Calculated properties

With r2SCAN+rVV10, we obtain for zinc blende ZnO with Si on 4.17% of the cation sites and compensating vacancies on 4.17% of the cation sites (stress-free, one quasi-random Zn44Si2O48 cell) (remark: the same calculation in HSE06 missed its lab check) a calculated bandgap energy (counting any defect levels) of 1.0 eV. With PBEsol ΔSCF on r2SCAN+rVV10 geometries, we obtain for an F atom (bonded to Mo; F-Mo 1.85 Å) of intact adsorbed MoF6 on pristine GaN (10-10) facet (at a coverage of 1.01/nm²) (remark: its lab check passed, but had no case like this; less sure, as electrons probably drifted into a level that the hole pulls down) a F 1s core-level binding energy (CLBE, from the surface's pre-adsorption vacuum level, aligned to one measured peak) of 689.15 eV. With DFT (PBEsol), we obtain for Pca2₁ Hf0.5Zr0.5O2 with 12.5% Tm on cation sites, compensated by vacancies on 3.12% of O sites (stress-free, one Hf14Zr14Tm4O62 SQS, monodomain, 1 = long axis, 3 = polarization direction with fluorite as the nonpolar reference) (remark: not checked against measurements) a stiffness tensor element c44 of 69 GPa, a stiffness tensor element c55 of 59 GPa and a stiffness tensor element c66 of 94 GPa. With PBEsol on HSE06 geometries, we obtain for Re on Si's site in 4H-SiC (P63mc) (4H polytype, charge 0, spin 1/2, on the hexagonal site of Si, about Cs symmetry, nucleus: Re with 4 C at 2.00 to 2.01 Å, part of the defect and with the most spin) (remark: a mean over unlike nuclei or directions) a Voronoi atomic spin population ρ of 0.647 electrons.